{"formula": "hydroxylated α-cristobalite SiO2(101) (single silanols, 4.9 OH/nm²)", "case": "band of the Si-O stretch of OH bonded to Si (mixed with the bend of OH bonded to Si; motion of the slab's own bonds; the lower in wavenumber of 2 such; one mode per cell) at the reacting site before the step O-MoCl4* + H2O → O-MoCl3(OH)* + HCl (earlier: MoCl5 binds at O-H and loses Cl as HCl), 1.6 nm² cell", "xc": "DFT (PBEsol)", "remark": "such values missed their lab check in r2SCAN+rVV10", "ω_harm [cm^-1]": 898}